Simulation summary

Q: What does PBEsol give for tetragonal Ti₂Ag₂Al (I4/mmm, tetragonal) (wavelength: 300, thickness: 10)?
A: The b* is 4, the chroma C* is 5, the solar absorption efficiency of a flat surface is 37 %, the daylight transmittance at a film thickness of 10 nm is 16 %, the hyperbolic window width ΔE is 0.00 eV and the polarization-dependent reflectance difference (300 nm) is 3 points.

Task: estimate the PBEsol result for Nb2In7C (P-3m1) (wavelength: 633, thickness: 10).
Answer: b* 2, chroma C* 2, solar absorption efficiency of a flat surface 18 %, daylight transmittance at a film thickness of 10 nm 15 %, hyperbolic window width ΔE 0.00 eV and polarization-dependent reflectance difference (633 nm) 12 points

Task: estimate the PBE result for NaCuAs (P63/mmc) (wavelength: 1550, thickness: 10).
Answer: b* 3, chroma C* 44, solar absorption efficiency of a flat surface 47 %, daylight transmittance at a film thickness of 10 nm 84 %, hyperbolic window width ΔE 1.11 eV and polarization-dependent reflectance difference (1550 nm) 12 points

Task: estimate the r2SCAN result for tetragonal BaMgBi₂ (I4/mmm, tetragonal) (wavelength: 633, thickness: 10).
Answer: b* -13, chroma C* 14, solar absorption efficiency of a flat surface 54 %, VLT of a 10 nm film 55 % and hyperbolic window width ΔE 1.23 eV

Task: estimate the PBEsol result for monoclinic Li₃Ti₂O₅ (C2/m, monoclinic) (wavelength: 633, thickness: 200).
Answer: b* -3, chroma C* 8, solar absorption efficiency of a flat surface 70 %, daylight transmittance at a film thickness of 200 nm 22 %, hyperbolic window width ΔE 1.10 eV and polarization-dependent reflectance difference (633 nm) 19 points

Task: estimate the PBEsol result for tetragonal ScNi₄P₂ (P4₂/mnm, tetragonal) (wavelength: 633, thickness: 10).
Answer: b* 3, chroma C* 5, solar absorption efficiency of a flat surface 42 %, daylight transmittance at a film thickness of 10 nm 36 %, hyperbolic window width ΔE 0.00 eV and polarization-dependent reflectance difference (633 nm) 5 points

Q: What does PBEsol give for monoclinic Ca₂Pt₂Si (C2/c, monoclinic) (wavelength: 633, thickness: 10)?
A: The b* is 3, the chroma C* is 4, the solar absorption efficiency of a flat surface is 47 %, the daylight transmittance at a film thickness of 10 nm is 34 %, the hyperbolic window width ΔE is 0.00 eV and the polarization-dependent reflectance difference (633 nm) is 29 points.

Task: estimate the r2SCAN result for tetragonal BiThN (P4/nmm, tetragonal) (wavelength: 1064, thickness: 10).
Answer: b* 3, chroma C* 7, solar absorption efficiency of a flat surface 50 %, daylight transmittance at a film thickness of 10 nm 33 %, hyperbolic window width ΔE 1.19 eV and polarization-dependent reflectance difference (1064 nm) 57 points